compound, method, remark, result
single Re atom on freestanding monolayer 1H-WS2 with an O_S substitutional defect in the upper face, RPBE on r2SCAN+rVV10 geometries, the same calculation in r2SCAN+rVV10 missed its lab check, ETS − E_free atom for penetration through the sheet 2.33 eV; energy change from an adatom on the pristine sheet to the transition state for crossing the sheet 2.77 eV
one hafnium atom on an unsupported GaSe monolayer with one selenium vacancy on the upper side, RPBE on r2SCAN+rVV10 geometries, "the same calculation in r2SCAN+rVV10 missed its lab check; the highest hop lies on one face, not in the crossing", ETS − E_free atom for penetration through the sheet -1.76 eV; energy change from an adatom on the pristine sheet to the transition state for crossing the sheet -1.29 eV
one Cr atom on free-standing monolayer 1T-ZrS2 with one S vacancy in the upper face, HSE06+rVV10 on r2SCAN+rVV10 geometries, the same calculation in r2SCAN+rVV10 missed its lab check, "ETS − E_free atom for penetration through the sheet -0.53 eV; most favourable site energy, adatom on the perfect sheet taken as zero -0.01 eV; energy change from an adatom on the pristine sheet to the transition state for crossing the sheet 1.97 eV"
Re adatom on free-standing 1L 1H-MoSe2 with a MoSe6 nanopore (one Mo and all six Se bonded to it absent), RPBE on r2SCAN+rVV10 geometries, the same calculation in r2SCAN+rVV10 missed its lab check; includes a lasting relaxation of the sheet; the empty opening is metastable, ETS − E_free atom for penetration through the sheet -6.37 eV; energy change from an adatom on the pristine sheet to the transition state for crossing the sheet -5.80 eV
one Ti atom on free-standing pristine monolayer 1H-MoSe2, HSE06+rVV10 on r2SCAN+rVV10 geometries, "the same calculation in r2SCAN+rVV10 missed its lab check; the saddle is unconfirmed; the highest hop lies on one face, not in the crossing", ETS − E_free atom for penetration through the sheet -1.15 eV
free-standing monolayer 1H-MoS2 with three empty S columns encircling one ring and one adsorbed Re atom, rev-vdW-DF2 on r2SCAN+rVV10 geometries, the same calculation in r2SCAN+rVV10 missed its lab check, ETS − E_free atom for penetration through the sheet -6.10 eV; energy change from an adatom on the pristine sheet to the transition state for crossing the sheet -4.24 eV